Simulation summary

## SrHCl (P4/nmm)
r²SCAN+rVV10 results
calculated density: 3.57 g/cm3
signed distance to the hull of all other phases (positive above): -55 meV/atom
cohesive energy per atom: 3.75 eV per atom
measured: density 3.48 g/cm³ (PbClF type, 298 K)